{"formula": "H interstitial near the amorphous HfO2/amorphous InGa3Zn2O8 interface", "case": "0.6 Å into the amorphous InGa3Zn2O8 from interface 2, bonded to 1 O at charge +1, bonded to 1 Ga + 1 Hf at charge -1, Fermi level at the VBM of amorphous InGa3Zn2O8, against H2 molecules", "xc": "HISS", "remark": "one site in one model; not checked against measurements", "formation energy (charge +1) [eV]": -3.67, "formation energy (charge 0) [eV]": 2.56, "formation energy (charge -1) [eV]": 4.24}
{"formula": "N2 molecule at an interstitial site in amorphous InGaZnO with an In:Ga:Zn ratio of 1:3:2", "case": "at a site beside a void where it rests at charge 0 as an N2 molecule, with N bonded to no metal, and N bonded to no metal, Fermi level at the conduction band minimum, against N2 gas", "xc": "DD-PBE0", "remark": "a learned potential made the glass; not checked against measurements; without dispersion; one site in one model", "formation energy (charge 0) [eV]": 0.87}
{"formula": "Si vacancy near the interface of SiO2 on 4H-SiC(11-20)", "case": "0.7 Å into the 4H-SiC from interface 2, at a site bonded to 3 C + 1 O, Fermi level at the VBM of 4H-SiC, against Si", "xc": "HSE06", "remark": "one site in one model; the defect moves or rebonds away from this site; probably a metastable form; not checked against measurements", "formation energy (charge -1) [eV]": 6.76}
{"formula": "CH3NH* on Ir(111)", "xc": "optB88-vdW//rev-vdW-DF2", "remark": "the same calculation in rev-vdW-DF2 missed its lab check", "formation energy (against CH4(g), NH3(g) and H2(g)) [eV]": 0.30}